crystal & space group & theory & result \\
\hline
LiAgGe2Cl6 & Pa-3 & r²SCAN & V/N 25.2 Å^3/atom \\
cubic RhSbTe & P2$_1$3 & r²SCAN & V/N 22.3 Å^3/atom \\
monoclinic Be$_2$S$_5$Zn$_3$ (912) surface & Cm & r²SCAN & surface formation energy 0.57 J m-2 \\
rhombohedral KPt$_2$S$_3$ & R$\bar{3}$m & r2SCAN+rVV10 & formation energy -0.78 eV per atom \\
KBa2Ag3Te6 & Pmmn & r2SCAN+rVV10 & smallest eigenvalue of the plasma frequency tensor 0.04 eV; intermediate-to-maximum principal plasma frequency ratio 0.99; solar absorptivity of a planar surface 53 %; luminous transmittance in daylight (10 nm film) 82 %; plasmonic figure of merit −ε′/ε″ at 633 nm 0.00; spectral reflectance at 633 nm 24 % \\
orthorhombic LaNb$_3$O$_8$ & Amm2 & r²SCAN & formation energy -3.05 eV per atom \\
orthorhombic GaPY$_2$ & Cmcm & r²SCAN & λ$_{ep}$⟨(ħω)²⟩ in r²SCAN, including any correction for spin–orbit coupling 105 meV²; ω$_{log}$ (r2SCAN, with any SOC correction) 16.0 meV \\
GaVO4 & C2/m & HSE06, on the structure from r2SCAN+U & ε$_∞$ (HSE06) 4.65 \\